At the LAK on r2SCAN geometries level, an O atom (bonded to 1 In, 1 Ga and 2 Zn; to 1 In, 1 Ga and 1 Zn without the defect; 2.52 Å from the defect) at an O vacancy holding one H (charge -1; as H on metal; the missing O was bonded to 1 In, 1 Ga and 1 Zn; nearest metals Zn at 1.6 Å, In at 2.0 Å, Ga at 2.5 Å, Zn at 3.1 Å and Zn at 3.5 Å) in melt-quenched amorphous InGaZnO₄ (quench rate 270 K/ps) (remark: such values missed their lab check; a learned potential made the glass; it may ionize in a larger cell; metals trap two of the electrons, and in HSE06 such forms are almost never as stable as charge +1; includes a lasting rearrangement of the glass) shows a ¹⁷O quadrupole coupling C_Q (eQV_zz/h) of -2.00 MHz.